Computed values

α-cristobalite SiO2(101) with a single-silanol density of 4.9 nm⁻², band of the symmetric C-H stretch of CH2 bonded to C and Zn (one mode per cell) at the reacting site after the step O-SiMe3* + ZnEt2 → O-ZnEt* + SiMe3Et (earlier: SiMe3(NMe2) binds at O-H and loses NMe2 as HNMe2), simulation cell of 1.6 nm²
functional: r²SCAN+rVV10
remark: not checked against measurements; the product may have lower forms
out-of-plane IR intensity per cell: 6.9 km/mol